Calculated properties

Compound, Case, Theory, Remark, Result
"bare cubic TaN(100), distorted", "C atom (bonded to 3 H and C; one of 2 alike) of intact adsorbed iPrOH, coverage 0.65 per nm²", PBEsol ΔSCF on r2SCAN+rVV10 geometries, "not checked against measurements; the thin slab distorts; the surface is metastable, as it has a lower form; the slab is probably too thin, so it may be 0.4 eV off; the hole is probably overscreened in this small cell", "core-level C 1s binding-energy shift (relative to C bonded to 3 H and C in gaseous iPrOH, a mean over 2 such atoms, after adding the adsorbate-free surface's work function) -1.08 eV"
clean (111) surface of Cu₂O, "C atom (in C11H19O2; bonded to O and 2 C; one of 2 alike) of reacted 2,2,6,6-tetramethyl-3,5-heptanedione (enol) (split into C11H19O2 (on Cu) and H (on O)), surface coverage 0.81 nm⁻²", PBEsol ΔSCF on r2SCAN+rVV10 geometries, "not checked against measurements; another termination may be more stable; the surface is metastable, as it has a lower form; includes a rearrangement of the slab; other products may be lower; less sure, as electrons probably drifted into a level that the hole pulls down", "core-level C 1s binding-energy shift (relative to C bonded to O and 2 C in gaseous Hthd, a mean over 2 such atoms) -0.69 eV"